DFT results

- Sr₂CoO₂I₂ (#139): r2SCAN+U+rVV10 total magnetic moment per atom 0.00 μ_B/atom
- Cu₂Ga₄Te₇ (copper gallium telluride) (#5), (102)-oriented surface: r2SCAN+rVV10 surface energy γ 0.50 J/m²